compound & space group & system & functional & remark & E_opt (vertical), electron photoionization to the conduction band from charge -1 [eV] \\
\hline
bixbyite In2O3 & Ia-3 & Co on In's site, on the In site with 6 O neighbours at a mean 2.18 Å, net spin 4 μB at charge 0 and 3 μB at charge -1 & DFT-r2SCAN & the spin is unsure; a lower electronic state was found; one charge would lose its carrier to a band; such energies were too low in their lab check & 0.63 \\